When titanium orthosilicate (TiSiO4) [F-43m] is calculated with PBE0, the calculated band gap is 6.53 eV.